Simulation summary

| formula | symmetry | system | theory | result |
|---|---|---|---|---|
| RbSbF$_6$ (rubidium hexafluoroantimonate) | R$\bar{3}$ | biaxial ε$_∥$ = -2.4%, (10$\bar{1}$0) plane | PBE0@PBE | theoretical lowest direct band-gap energy E$_{dir}$ 8.332 eV |
| cadmium magnesium zinc selenide CdMgZn$_2$Se$_4$ | P$\bar{4}$2m | biaxial ε$_∥$ = +2.4%, (110) plane | PET-OMat-S (machine-learned potential) | average volume per atom 26.7 Å^3/atom |